An O atom (bonded to 1 Ga and 2 Zn; 3.98 Å from the defect) at an O vacancy (charge 0; the missing O was bonded to 2 In and 2 Zn; nearest metals In at 2.1 Å, In at 2.1 Å, Zn at 2.5 Å, Zn at 2.6 Å and Ga at 3.7 Å) in reduced-density amorphous InGaZnO4 (ρ = 5.24 g cm⁻³) was studied in r2SCAN (remark: such values missed their lab check; a learned potential made the glass; includes a lasting rearrangement of the glass), where its ¹⁷O quadrupolar coupling constant C_Q equals 4.43 MHz and its ηQ equals 0.59.